First-principles data

Within DFT (r2SCAN), N on Si's site at the 30° Shockley partial in Si (Fd-3m) (Burgers vector 1/6⟨112⟩, line along ⟨110⟩, glide plane (111), core structure: glide set, with its core atoms paired along the line, one defect per 15.4 Å of line) is found to have a distance from N to its nearest atom (at the core, charge 0) of 1.82 Å, a Löwdin charge of N (at the core, charge 0) of -0.88 e, a Hirshfeld moment of N (at the core, charge 0) of 0.01 μB, a distance of its best site from the core's centre (charge 0) of 0.8 Å and an excess Voronoi volume of its best site in the clean core (charge 0) of 1.9 %.

Within DFT (r2SCAN), N substituting for As at the As-core Lomer edge dislocation in gallium monoarsenide (No. 216) (Burgers vector 1/2⟨110⟩, line along ⟨110⟩, glide plane (001), core structure: 5/7 ring, one defect per 16.0 Å of line) (remark: the crystal between the cell's cores is strongly sheared) is found to have a distance from N to its nearest atom (at the core, charge 0) of 1.97 Å, a Löwdin charge of N (at the core, charge 0) of -0.75 e, a distance of its best site from the core's centre (charge 0) of 4.3 Å and an excess Voronoi volume of its best site in the clean core (charge 0) of -10.4 %.